Formula	Space group	Case	Method	ΘD (elastic) [K]	observed
zhangpeishanite (BaFCl)	-	-	DFT-PBEsol	245.5	-
α-GeTe	R3m	-2% biaxial strain in the (0001) plane	DFT-PBEsol	256.5	unstrained GeTe (trigonal, distorted NaCl, R3m): Debye temperature = 205 K (calorimetric, three-dimensional Debye fit, 50 K to room temperature)
Al3PN2	P3m1	-	DFT-PBEsol	609.2	-
BeCdZnTe3	P3m1	-	DFT-PBEsol	215.7	-
rhombohedral LaHg	R-3m	-	DFT-PBEsol	140.7	-
cubic KNa3Cl4	Pm-3m	-	PET-OMAD-S (machine-learned potential)	284.0	-
hexagonal close-packed Na	-	-	DFT-PBE	197.1	Debye temperature = 159 K (hcp, calorimetric, low-temperature limit)
tetragonal PtAu	P4/mmm	-	DFT-PBE	177.3	-
PtCuAl	P3m1	-	DFT-PBEsol	316.5	-
breithauptite (NiSb)	P63/mmc	-	DFT-PBEsol	328.6	-
trigonal BAlN2	P3m1	-	DFT-PBEsol	1078	-
TaNbSi	P3m1	-	DFT-PBEsol	262.1	-